Calculated properties

| Formula | Space group | System | Method | Remark | Total spin moment ms of the cell [μ_B] | Maximum local spin moment [μ_B] |
|---|---|---|---|---|---|---|
| ordered In0.8Ga0.2N | I-4, tetragonal | C_N defect (next to 4 In), 1/15 substitution | LDA | doubtful | 0.000 | 0.000 |
| chalcopyrite AgAlS2 | I-42d | W substituting for Al, 1 in 10 | r2SCAN+D3(BJ)-ATM | - | 1 | 0.547 |